Simulation summary

[PET-OMat-S (machine-learned potential)] rhombohedral AsScTeY in R3m, #160: elastic constant C44 = 51.96 GPa, VRH Poisson's ratio = 0.240, longitudinal acoustic velocity (polycrystalline average) = 4.757 km s⁻¹, v_t (polycrystal) = 2.781 km s⁻¹, Debye temperature from elastic constants = 313.7 K
[MACE-MPA-0 (machine-learned potential)] trigonal HfInNZr in P-3m1, #164: elastic constant C44 = 77.74 GPa, VRH Poisson's ratio = 0.286, longitudinal acoustic velocity (polycrystalline average) = 5.033 km s⁻¹, v_t (polycrystal) = 2.755 km s⁻¹, Debye temperature from elastic constants = 354.3 K
[PET-OMat-S (machine-learned potential)] tetragonal AgIn2LiS4 in I-4, #82: elastic constant C44 = 24.16 GPa, VRH Poisson's ratio = 0.326, longitudinal acoustic velocity (polycrystalline average) = 4.019 km s⁻¹, v_t (polycrystal) = 2.044 km s⁻¹, Debye temperature from elastic constants = 235.5 K
[PET-OMAD-S (machine-learned potential)] hexagonal AgAl2RuTi2 in P-6m2, #187: elastic constant C44 = 10.38 GPa, VRH Poisson's ratio = 0.412, longitudinal acoustic velocity (polycrystalline average) = 5.176 km s⁻¹, v_t (polycrystal) = 2.003 km s⁻¹, Debye temperature from elastic constants = 272.8 K